We ran DFT-r2SCAN on InGeF$_6$ [R$\bar{3}$] (element: Ge) and found that its mean screening shift of Ge 3d5/2 is 1.97 eV.